DFT results

BN [F-43m], interstitial N, charge +1, spin 1, about D2d symmetry, nucleus: B with 4 N at 1.53 to 1.58 Å, 2.51 Å from the atom with the most spin, mean of 4 alike | HSE06 hybrid DFT (remark: in a test radical the isotropic part was over 25% off the all-electron value) | isotropic ¹¹B hyperfine coupling a: 0.83 MHz | axial ¹¹B hyperfine coupling b (A∥ = a + 2b): 0.88 MHz
4H-SiC, boron–boron defect pair (BSi–BSi), 4H polytype, charge -1, spin 1/2, on the hexagonal site of Si and the hexagonal site of Si, about C1 symmetry, nucleus: B with 4 C at 1.67 to 1.79 Å, part of the defect, 1.67 Å from the atom with the most spin | HSE06 hybrid DFT (remark: in a test radical the isotropic part was over 25% off the all-electron value) | isotropic ¹¹B hyperfine coupling a: -20.1 MHz | axial ¹¹B hyperfine coupling b (A∥ = a + 2b): 1.60 MHz